Al(C2H5)(acac) adsorbed on Al-terminated NiAl(100), acac: acetylacetonate by RPBE//rev-vdW-DF2 (remark: the same calculation in rev-vdW-DF2 missed its lab check) -> formation energy (against Al(s), CH4(g), H2O(g) and H2(g)) 4.85 eV
CH3CHI adsorbed on Ir(111) precovered with 4.8 I per nm², 1.03 nm² cell by rev-vdW-DF2 (remark: this method missed its lab check on clean surfaces; an adsorbed state may be short-lived) -> formation energy (against CH4(g), HI(g) and H2(g)) 1.27 eV
atomic H adsorbed on Si-terminated tetragonal WSi2(112) precovered with 4.8 CH3 per nm², 1.24 nm² cell by optB88-vdW//rev-vdW-DF2 (remark: the same calculation in rev-vdW-DF2 missed its lab check on clean surfaces) -> formation energy (against H2(g)) -0.32 eV, change in adsorption energy from the clean surface (positive if weaker) 0.26 eV
CHNH2 adsorbed on θ-CuAl2(101) (Al/Cu-terminated) by r2SCAN+rVV10//rev-vdW-DF2 (remark: the same calculation in rev-vdW-DF2 missed its lab check) -> formation energy (against CH4(g), NH3(g) and H2(g)) 1.43 eV
CH3O adsorbed on the Rh(211) surface precovered with 2.8 × 10^14 CH2CHCH2/cm², surface cell area 1.07 nm² by rev-vdW-DF2 (remark: this method missed its lab check on clean surfaces) -> formation energy (against CH4(g), H2O(g) and H2(g)) 0.73 eV, change in adsorption energy from the clean surface (positive if weaker) 0.33 eV
Al-on-In substitutional defect near the amorphous Al2O3/amorphous In3GaZn2O8 heterointerface, 2.3 Å into the amorphous In3GaZn2O8 from interface 1, at a site bonded to 5 O, Fermi level at the VBM of amorphous In3GaZn2O8, against fcc Al and tetragonal In by r²SCAN (remark: one site in one model; not checked against measurements) -> formation energy (charge +2) -3.69 eV, formation energy (charge +1) -3.69 eV, formation energy (charge 0) -3.55 eV
SiH2Cl adsorbed on Si-terminated MnP-type RhSi(011) (axes b < a < c) precovered with 12.6 Si per nm², surface cell area 1.58 nm² by rev-vdW-DF2 (remark: this method missed its lab check on clean surfaces; the search may have missed a lower arrangement of the layer) -> formation energy (against SiH4(g), HCl(g) and H2(g)) -1.51 eV
interstitial H near the interface of SiO2 on relaxed Si0.25Ge0.75(001), 0.6 Å into the Si0.25Ge0.75 from interface 2, bonded to 2 Si at charge +1, bonded to 1 Si at charge -1, Fermi level at the VBM of Si0.25Ge0.75, against H2 molecules by HISS (remark: one site in one model; its rebonding leaves an atom further out short of a bond; not checked against measurements) -> formation energy (charge 0) 1.40 eV, formation energy (charge -1) 1.63 eV